Formula	Symmetry	System	Functional	Result
ScIrAl	Pnma, no. 62	Mössbauer signal from 193Ir nuclei	r2SCAN meta-GGA	isomer shift against Ir metal (Ir) 1.13 mm/s
CaRh₂IrGa₄	R3̄m, no. 166	Mössbauer signal from 193Ir nuclei	r2SCAN meta-GGA	isomer shift against Ir metal (Ir) -1.11 mm/s
Nb₃IrPt₂	P4/mmm, no. 123	Mössbauer signal from 193Ir nuclei	r2SCAN meta-GGA	isomer shift against Ir metal (Ir) 1.18 mm/s
TiCoIrAl	F4̄3m, no. 216	Mössbauer signal from 193Ir nuclei	r2SCAN meta-GGA	isomer shift against Ir metal (Ir) 1.29 mm/s
YIrF₆	R3̄, no. 148	Mössbauer signal from 193Ir nuclei	r2SCAN meta-GGA	isomer shift against Ir metal (Ir) -3.25 mm/s
Ac₂BiIrO₈	P1̄, no. 2	Mössbauer signal from 193Ir nuclei	r2SCAN meta-GGA	isomer shift against Ir metal (Ir) 0.32 mm/s
La₂IrSn₄	Amm2, no. 38	Mössbauer signal from 193Ir nuclei	r2SCAN meta-GGA	isomer shift against Ir metal (Ir) -0.40 mm/s
ScHf₂NiIr₂Al₃	Amm2, no. 38	Mössbauer signal from 193Ir nuclei	r2SCAN meta-GGA	isomer shift against Ir metal (Ir) 1.81 mm/s
Y3RhIr2Al2Sn	Amm2	193Ir Mössbauer spectrum	r2SCAN meta-GGA	isomer shift against Ir metal (Ir) 1.70 mm/s
TaCoIr2	P4/mmm	193Ir Mössbauer spectrum	r2SCAN meta-GGA	isomer shift against Ir metal (Ir) 0.90 mm/s
La₈Rh₃IrAu₄	R3̄m, no. 166	Mössbauer signal from 193Ir nuclei	r2SCAN meta-GGA	isomer shift against Ir metal (Ir) 3.70 mm/s
Rb3NaIrO6	R-3c	193Ir Mössbauer spectrum	r2SCAN meta-GGA	isomer shift against Ir metal (Ir) 2.48 mm/s
IrPt₃Ge₄	Pm, no. 6	Mössbauer signal from 193Ir nuclei	r2SCAN meta-GGA	isomer shift against Ir metal (Ir) -0.86 mm/s
Ir₂CuZn	C2/m, no. 12	Mössbauer signal from 193Ir nuclei	r2SCAN meta-GGA	isomer shift against Ir metal (Ir) 0.01 mm/s
Zr₆IrZn₅	Cmmm, no. 65	Mössbauer signal from 193Ir nuclei	r2SCAN meta-GGA	isomer shift against Ir metal (Ir) 1.87 mm/s
CoIrPt	I4mm, no. 107	Mössbauer signal from 193Ir nuclei	r2SCAN meta-GGA	isomer shift against Ir metal (Ir) 0.14 mm/s
Np2MnIr3	R-3m	193Ir Mössbauer spectrum	r2SCAN meta-GGA	isomer shift against Ir metal (Ir) 1.25 mm/s
Sc₂NiIr₃	R3̄m, no. 166	Mössbauer signal from 193Ir nuclei	r2SCAN meta-GGA	isomer shift against Ir metal (Ir) 1.31 mm/s
IrI₂Cl	C2/m, no. 12	Mössbauer signal from 193Ir nuclei	r2SCAN+rVV10	isomer shift against Ir metal (Ir) -1.56 mm/s
SrNiIrAl5	Imm2	193Ir Mössbauer spectrum	r2SCAN meta-GGA	isomer shift against Ir metal (Ir) 1.23 mm/s
Cs₂LiIrCl₆	P3̄m1, no. 164	Mössbauer signal from 193Ir nuclei	r2SCAN+rVV10	isomer shift against Ir metal (Ir) -2.02 mm/s
CaAc₂IrO₆	P2₁/c, no. 14	Mössbauer signal from 193Ir nuclei	r2SCAN meta-GGA	isomer shift against Ir metal (Ir) -1.06 mm/s
YIrBi	F4̄3m, no. 216	Mössbauer signal from 193Ir nuclei	r2SCAN+rVV10	isomer shift against Ir metal (Ir) 0.22 mm/s; quadrupole splitting (Ir) 0.00 mm/s
Ir₂AuSi₄	R3̄m, no. 166	Mössbauer signal from 193Ir nuclei	r2SCAN meta-GGA	isomer shift against Ir metal (Ir) 1.09 mm/s